First-principles data

[r2SCAN+SOC] Ru6Ag6CuNi3 in Fmm2, No. 42, [001]–[100] shear strain: +6.75%: density of states within about 0.4 eV of the Fermi level = 0.978 states/eV per atom